DFT results

According to r2SCAN+rVV10, NbCr2N2 in P-3 (treated as non-magnetic) has an enthalpy of formation of -0.53 eV per atom.
According to DFT (r2SCAN), AsF6B in P21/c has an enthalpy of formation of -2.64 eV per atom.
At the r2SCAN+rVV10 level, MoCrGaTe4 in P3 shows an enthalpy of formation of -0.28 eV per atom.
At the DFT (r2SCAN) level, In2RuO5 in C2/c shows an enthalpy of formation of -1.49 eV per atom.
According to DFT (r2SCAN), Al3SrGe2 in C2/m has an enthalpy of formation of -0.26 eV per atom.
At the r2SCAN+rVV10 level, IrLaCl in P-3m1 shows an enthalpy of formation of -1.67 eV per atom.
According to rev-vdW-DF2, PoTeSe in P-3m1 has an enthalpy of formation of -0.05 eV per atom.
At the DFT (r2SCAN) level, LaB6 (lanthanum hexaboride) in Pm-3m shows an enthalpy of formation of -0.63 eV per atom. Experiment gives it a formation enthalpy of -400.4 kJ/mol (298 K, solution calorimetry in Pt).
At the DFT (r2SCAN) level, MnVB2 in Amm2 shows an enthalpy of formation of -0.64 eV per atom.
At the r2SCAN+U+rVV10 level, MnHgGeO4 in Pnma shows an enthalpy of formation of -1.53 eV per atom.
According to DFT (r2SCAN), Ni6HfSi in P4/mmm has an enthalpy of formation of -0.45 eV per atom.
According to r2SCAN+rVV10, BiGeSe4 in P21/c has an enthalpy of formation of -0.29 eV per atom.
According to DFT (r2SCAN), PtNi2Fe4 in I4/mmm has an enthalpy of formation of -0.12 eV per atom.
At the r2SCAN+rVV10 level, NbAg2O3 in P21/c shows an enthalpy of formation of -1.77 eV per atom.
According to r2SCAN+rVV10, GeTaWS7 in Pm has an enthalpy of formation of -0.64 eV per atom.
According to DFT (r2SCAN), IrCo2Mn in I-4m2 has an enthalpy of formation of -0.06 eV per atom.
According to DFT (r2SCAN), Be2B6O11 in P-1 has an enthalpy of formation of -2.63 eV per atom.
At the r2SCAN+rVV10 level, ordered NiTe0.5S0.5 in C2/m shows an enthalpy of formation of -0.37 eV per atom.
At the r2SCAN+D4 level, Bi2Sb2Se3 in R-3m shows an enthalpy of formation of -0.31 eV per atom.
At the r2SCAN+rVV10 level, Bi4Sn2GaAg in I-42m shows an enthalpy of formation of 0.13 eV per atom.
At the OFR2 level, Pd2FeSe2 in Ibam shows an enthalpy of formation of -0.27 eV per atom.
At the r2SCAN+rVV10 level, CrZrSe3F in C2/m shows an enthalpy of formation of -1.74 eV per atom.
At the DFT (r2SCAN) level, IrZnCa2O6 in P21/c shows an enthalpy of formation of -2.02 eV per atom.
At the r2SCAN+rVV10 level, Ru2MgTe5 in I4/mcm shows an enthalpy of formation of -0.22 eV per atom.
At the DFT (r2SCAN) level, Th4CeLa2O13 in P1 shows an enthalpy of formation of -3.98 eV per atom.
At the DFT (LDA) level, VSe2 (vanadium(IV) selenide) in P-3m1 shows an enthalpy of formation of -0.73 eV per atom.
According to DFT (r2SCAN), LaRuSiO5 in P212121 has an enthalpy of formation of -2.62 eV per atom.
According to DFT (r2SCAN), CuGe3 in Cmcm has an enthalpy of formation of 0.32 eV per atom.
At the DFT (r2SCAN) level, SnFe2CdAg4O8 in P1 shows an enthalpy of formation of -1.09 eV per atom.
At the r2SCAN+rVV10 level, CoCu2GeAs3 in C2/m shows an enthalpy of formation of -0.07 eV per atom.
According to r2SCAN+U, MoOF2 in C2 has an enthalpy of formation of -2.43 eV per atom.
At the DFT (r2SCAN) level, Ni3EuN3 in Pmm2 shows an enthalpy of formation of -0.29 eV per atom.